- titanium osmium oxide (TiOsO₃) (#148): r2SCAN+U+rVV10 magnetic moment 0.00 μB/atom
- Ca₃SrLi₆P₂N₈ (#14), (102) surface: r2SCAN surface energy 0.93 J/m2
- intermetallic Ti₆Pd₇Al₁₆ (#107): r2SCAN (remark: the magnetic order is undecided) magnetic moment 0.10 μB/atom
- intermetallic SrNiCu (#164): r2SCAN+rVV10 magnetic moment 0.00 μB/atom
- Zn₂Cd₂Cu₂GeS₇ (#44): DD-r2SCANH with spin-orbit coupling calculated band gap 0.68 eV
- silver scandium vanadium oxide (Ag₃Sc₂V₃O₁₂) (#230): r2SCAN volume 12.8 Å³/atom
- intermetallic Sc₄Ir₃Hg₂ (#166), (0001) surface: r2SCAN (remark: on (0001), nearest to Ir and Sc) barrier to splitting adsorbed H2 in r2SCAN 0.50 eV, barrier to splitting gaseous H2 in r2SCAN 0.34 eV, transition-state energy for splitting H2 in r2SCAN 0.34 eV
- Bi₂TeO₆ (#19): HSE06 magnetic moment 0.00 μB/atom
- tantalum tungsten silicide (TaWSi) (#189): r2SCAN bulk modulus 258 GPa
- aluminum bismuth antimonide (Al₄BiSb₃) (#121), interstitial H: r2SCAN+rVV10, against HSE06's band edges defect's donor level, below the conduction-band bottom 1.10 eV, defect's acceptor level, above the valence-band top 0.43 eV, defect's deepest level, from the nearer band edge 0.43 eV, formation energy of interstitial H⁺ at the valence-band top 1.30 eV
- potassium niobium oxide (KNbO₃) (#160): HSE06 calculated band gap 4.00 eV
- MoZr₂Si₄As₂ (#139), (001) surface, sites: 1: RPA, on RPBE's structures adsorption energy of H in the RPA -0.16 eV
- CuHf₁₀C₈S₄ (#10): r2SCAN volume 14.2 Å³/atom
- MgBa₃As₂F₂ (#2): r2SCAN formation energy -2.30 eV/atom
- Zr2PbB2 (P-6m2): PBEsol formation energy -0.78 eV/atom
- Mg27Te16Se7S4 (F-43m): r2SCAN+rVV10 density 3.51 g/cm³, energy above competing phases 50 meV/atom, cohesive energy 3.42 eV/atom